Calculated properties

With PBEsol on HSE06 geometries, we obtain for an interstitial Nb atom (Nb_i) in c-silicon (charge +2, spin 3/2, about Td symmetry) (remark: sensitive to the k-mesh) a net spin on all the Nb atoms of 0.54 electrons and a net spin on all the Si atoms of 2.46 electrons.
With PBEsol on HSE06 geometries, we obtain for a Nb substitutional on Si (Nb_Si) in α-quartz silica (charge 0, spin 1/2, about C2 symmetry) a net spin on all the Nb atoms of 0.72 electrons, a net spin on all the O atoms of 0.27 electrons and a net spin on all the Si atoms of 0.01 electrons.